Simulation summary

Task: estimate the r2SCAN+rVV10 result for Y4ON3 (#166).
Answer: net spin moment 0.00 μ_B/atom

Q: What does r2SCAN+rVV10 give for NiGeO4 (#62)?
A: The net spin moment is 0.00 μ_B/atom.